DFT results

With TASK, we obtain for CaAgTeF in P4/nmm, tetragonal (+1% [001] uniaxial strain) an effective mass of electrons of 0.37 m0.

Calculations on In2Al4As3P3 in P3m1 with GGA-PBEsol yield an effective mass of electrons of 0.34 m0.

With GGA-PBEsol, we obtain for Li6MoO6 in R-3, rhombohedral an effective mass of electrons of 1.78 m0.

With r2SCAN+D3(BJ), we obtain for GeH3BrClF in Pnma, orthorhombic an effective mass of electrons of 2.72 m0.